* wurtzite MgTe (P63mc), +3.6% shear deformation between [1-100] and [11-20]: HSE06 average electron effective mass 0.18 m_e
* Br (Cmce): LDA (remark: doubtful) directional harmonic mean hole mass ⟨1/mh*⟩⁻¹ 1.492 m_e
* LiMgPtAs (F-43m): LAK E_f -0.58 eV atom⁻¹
* Ba2SnTe3 (C2/c), under an applied pressure of 4.5 GPa: GGA-PBEsol V/N 35.0 A^3/atom